Computed values

We ran DFT (r2SCAN) on an O atom (neighbours Ga at 1.90 Å (which has 3 O), Ga at 1.95 Å (4 O), Zn at 1.99 Å (4 O), Zn at 2.15 Å (4 O); 1.58 Å from the defect) at an O vacancy (charge +1; the missing O was bonded to 2 Ga and 1 Zn; nearest metals Ga at 1.6 Å, Ga at 2.0 Å, Zn at 2.4 Å, Zn at 3.1 Å and Zn at 3.2 Å) in amorphous Ga-Zn oxide (Ga:Zn = 1:1) (remark: a learned potential made the glass; this form is never the stable one in HSE06) and found that its s contribution to the local spin moment in the PAW sphere is 0.005 electrons and its p-projected spin density integrated over the atomic PAW sphere is 0.049 electrons.

We ran HSE06 on r2SCAN geometries on an O atom (neighbours Ga at 1.84 Å (which has 3 O), Zn at 1.99 Å (4 O), In at 2.04 Å (4 O); 3.5 Å from the defect) at an O vacancy holding one H (charge 0; as H on metal; the missing O was bonded to 2 In, 1 Ga and 1 Zn; nearest metals Zn at 1.7 Å, Ga at 1.9 Å, In at 2.3 Å, In at 2.6 Å and In at 3.9 Å) in low-density amorphous InGaZnO4 (5.24 g/cm³) (remark: a learned potential made the glass; this form is never the stable one in HSE06) and found that its s contribution to the local spin moment in the PAW sphere is 0.008 electrons and its p-projected spin density integrated over the atomic PAW sphere is 0.056 electrons.